First-principles data

orthorhombic NiMgF4 (100) [#65], 6.6 Å thick film
functional: DFT-PBE
mean distance to the nearest neighbour: 1.958 Å
distance between the film's outermost nuclei: 6.004 Å
shortest distance between two atoms: 1.909 Å

orthorhombic ordered W0.5Mo0.5Ge0.5Si1.5 [#38]
functional: SevenNet-l3i5 (machine-learned potential)
remark: without LO-TO splitting
highest zone-center phonon frequency: 448 cm⁻¹

monoclinic ordered W0.5Mo0.5O3 [#6], two-dimensional crystal, 1L nanosheet
functional: DFT (LDA)
remark: doubtful
ionization potential: 8.96 eV

Sn2Sb2Se5 [Cm]
functional: DFT-PBE
formation energy: -0.30 eV per atom
measured: Sn2Sb2Se5 (phase not stated): formation enthalpy = -338.6 kJ/mol (298 K, EMF)

Hf4Co7Ge6 [Im-3m]
functional: DFT-PBEsol
density of states within about 0.4 eV of the Fermi level: 0.441 states/eV per atom

monoclinic ordered Mg0.4Zn0.6O [#12], Cl incorporated on the O sublattice (Cl(O)) (site 1 of 3), 1 out of 15
functional: SevenNet-0+D3(BJ) (machine-learned potential)
substitution energy: 3.67 eV

low quartz (SiO2), (0001)-oriented surface, 11.0 Å thick film
functional: DFT-PBE
remark: doubtful
mean distance to the nearest neighbour: 1.613 Å

monoclinic ordered MgCd0.5Zn0.5CuO3 [#8]
functional: DFT-PBE
net magnetic moment: 0.17 μB per atom

Al5PAs3Sb [Imm2]
functional: PET-MAD-S 1.6+D3(BJ) (machine-learned potential)
formation energy: -0.52 eV per atom

trigonal SnSi5C6 [#156], Ga incorporated on the Sn sublattice (Ga(Sn)), 1 out of 4
functional: DFT-PBEsol
lattice constant a: 3.138 Å
lattice constant c: 15.56 Å
mean distance from the doped site to its 4 nearest neighbours: 1.983 Å
change in volume per atom: -1.481 %

trigonal ordered GaTe0.25Se0.5S0.25 [#156], Ge incorporated on the Ga sublattice (Ge(Ga)) (site 2 of 4), 1 out of 16
functional: DFT (LDA)
remark: doubtful: the moment doesn't fit the electron count, so bands are partly filled on this k-mesh
net spin moment of the cell: 0.557 μB
largest spin moment on one atom: 0.160 μB

monoclinic TiAl2Ba3O8 [#8], neutral O-site vacancy (V(O)) (site 8 of 8), 28-atom host supercell, chemical potentials taken from the elemental phases
functional: DFT-PBE
remark: doubtful: it includes the strain energy of another functional's geometry
formation energy: 5.70 eV